Calculated properties

Experimentally, LiNH2 (I-4) has a formation enthalpy of -179.5 kJ/mol, or -0.4651 eV/atom (single crystal, 298 K). tetragonal LiNH₂ was studied in r2SCAN+D4, where its ΔH_f equals -0.6 eV per atom.

Within r²SCAN, BaCeP₂O₈ in #12 is found to have a ΔH_f of -3.0 eV per atom.